Simulation summary

r²SCAN gives La6AuIn5 in Immm, orthorhombic a formation energy of -0.65 eV/atom.
r2SCAN+U gives Ba4PuRu3O12 in R-3m, rhombohedral a formation energy of -2.45 eV/atom.
r2SCAN+rVV10 predicts that Rb2NbSe2S in C2/m, monoclinic has a formation energy of -1.33 eV/atom.
r²SCAN gives La3IrGe3 in C2/m, monoclinic a formation energy of -0.92 eV/atom.
r2SCAN+rVV10 predicts that TlTaS4 in C2/c, monoclinic has a formation energy of -0.74 eV/atom.
r2SCAN+rVV10 predicts that V2MoSe2S4 in P3m1, trigonal has a formation energy of -0.93 eV/atom.
r²SCAN gives Ba2Ca(VO)2(PO4)4 in Pc, monoclinic a formation energy of -2.79 eV/atom.
r²SCAN predicts that K3NbO(PO4)2 in P21/c, monoclinic has a formation energy of -2.60 eV/atom.
r2SCAN+U predicts that Rb2CdMnF6 in Fm-3m, cubic has a formation energy of -2.88 eV/atom.
r²SCAN predicts that Ho3Ir2Ge3 in Cmcm, orthorhombic has a formation energy of -1.03 eV/atom.
r²SCAN gives YMg2Pt9 in R-3m, rhombohedral a formation energy of -0.67 eV/atom.
r2SCAN+rVV10 predicts that C13H9N5O2 in P-1, triclinic has a formation energy of 0.04 eV/atom.
r²SCAN predicts that Sc2Ga2Al in Fdd2, orthorhombic has a formation energy of -0.61 eV/atom.
r²SCAN gives K3ErSc2S6 in C2/m, monoclinic a formation energy of -2.08 eV/atom.
r²SCAN predicts that Y4CS in P2/m, monoclinic has a formation energy of -0.97 eV/atom.
r²SCAN gives Ba3Pt4In7 in C2/m, monoclinic a formation energy of -0.71 eV/atom.
r2SCAN+U+rVV10 gives Mn2VBr6 in C2/m, monoclinic a formation energy of -1.24 eV/atom.
r2SCAN+U gives Cs2TlNiOF5 in I4mm a formation energy of -2.24 eV/atom.
r²SCAN gives SrAuP in P63/mmc, hexagonal a formation energy of -1.05 eV/atom.
r2SCAN+rVV10 predicts that CsNaPaCl6 in P-31c, trigonal has a formation energy of -2.29 eV/atom.
r²SCAN predicts that Fr2RbAgF6 in Fm-3m, cubic has a formation energy of -2.32 eV/atom.
r2SCAN+rVV10 predicts that C12H10Br2Te in I41 has a formation energy of -0.01 eV/atom.
r²SCAN predicts that Ni7Pt5 in P1, triclinic has a formation energy of -0.08 eV/atom.
r²SCAN gives Pu3CSb in Pm-3m, cubic a formation energy of -0.65 eV/atom.
r2SCAN+rVV10 gives Ba4H4ICl3 in P4mm, tetragonal a formation energy of -1.78 eV/atom.
r²SCAN predicts that Ca2Au3Ga5 in Ibam has a formation energy of -0.58 eV/atom.
r²SCAN gives Pt2NiAl in Cmmm, orthorhombic a formation energy of -0.67 eV/atom.
r2SCAN+rVV10 predicts that C10H14N2O4Se in P21, monoclinic has a formation energy of -0.34 eV/atom.
r²SCAN predicts that MgNbRhIr in F-43m, cubic has a formation energy of -0.56 eV/atom.
r2SCAN+rVV10 gives PuSbOSe2 in P4/nmm, tetragonal a formation energy of -1.68 eV/atom.
r²SCAN gives La5Pt4AuAl15 in I4mm, tetragonal a formation energy of -0.88 eV/atom.
r²SCAN gives Rb2KIrF6 in Fm-3m, cubic a formation energy of -2.52 eV/atom.